NbMoCu2Al4 in C222 by DFT-HSE06 (remark: doubtful: it includes the strain energy of another functional's geometry) -> E_f -0.18 eV atom⁻¹
Na3Ba3Sb2Bi in P-62m, applied [11-20]–[0001] shear of +2.4% by DFT-PBEsol -> CBM effective mass 0.17 mₑ